cubic potassium niobium bismuth oxide K2NbBiO6 [Fm-3m, No. 225]
functional: QSGW
calculated band gap: 2.87 eV

rhombohedral potassium silver arsenide K3Ag3As2 [R-3m, No. 166]
functional: r2SCAN+D3(BJ)
calculated band gap: 1.30 eV

monoclinic Sn4SeS5 [Pm, No. 6]
functional: HSE12s
calculated band gap: 0.00 eV

tetragonal sodium copper tantalum sulfide Na2CuTaS4 [I-42m, No. 121]
functional: evGW0@r2SCAN
calculated band gap: 2.24 eV

rhombohedral Ag2PbGeCl6 [R3, No. 146]
functional: evGW@r2SCAN
calculated band gap: 5.66 eV

cubic Ba2CaSeO6 [Fm-3m, No. 225]
functional: HSE06
calculated band gap: 4.48 eV

CdIn2SiO6 [R3], on the lattice of ZnIn2SiO6
functional: rVV10
calculated band gap: 1.80 eV

orthorhombic Ti-Ag-Ga compound TiAgGa [Amm2, No. 38], keeping the ScAgGa lattice
functional: HSE03
calculated band gap: 0.00 eV

CaSnTe2 [R-3m], on the lattice of SrSnTe2
functional: DD-r2SCANH
calculated band gap: 1.74 eV

cubic Li6PO5Cl [F-43m, No. 216]
functional: HSE06
calculated band gap: 7.19 eV

monoclinic Sr2In2O2Te3 [C2/m, No. 12], keeping the Sr2Bi2O2Te3 lattice
functional: HSE06
calculated band gap: 0.87 eV

Bi2In2SO5 [P1]
functional: HSE06
calculated band gap: 2.46 eV

Ga5Al3Sb4As4 [Amm2], +3% uniaxial strain along [100]
functional: r2SCAN
calculated band gap: 0.47 eV

trigonal hafnium platinum selenide Hf2PtSe6 [P-3m1, No. 164], keeping the Hf2PtS6 lattice
functional: HSE06+D3(BJ)
calculated band gap: 0.00 eV

tetragonal Sr2PBr [I4_1/amd, No. 141]
functional: PBEsol
calculated band gap: 1.03 eV

orthorhombic Cs2TaOBr3Cl2 [Fmm2, No. 42]
functional: PBEsol
calculated band gap: 1.95 eV

monoclinic magnesium zinc mercury oxide MgZnHgO3 [P2/m, No. 10]
functional: MS2
calculated band gap: 0.99 eV

tetragonal Ti-Cu-Al compound Ti2CuAl2 [I4mm, No. 107]
functional: vdW-DF3-opt2
calculated band gap: 0.00 eV

Sn3Ge6Si [R3m]
functional: rev-vdW-DF2
calculated band gap: 0.00 eV

orthorhombic Cu2HgSnSe2Te2 [Fmm2, No. 42]
functional: v2-sregTM
calculated band gap: 0.00 eV

rhombohedral YZnPO [R-3m, No. 166]
functional: HSE06
calculated band gap: 2.07 eV

AgGeNS [C2/c]
functional: PBEsol
calculated band gap: 0.59 eV

cubic Pt-Cu-Al compound Pt2CuAl [Fm-3m, No. 225]
functional: HISS
calculated band gap: 0.00 eV

orthorhombic KSiO2H [Cmcm, No. 63], keeping the KCO2H lattice
functional: evGW0@r2SCAN
calculated band gap: 4.45 eV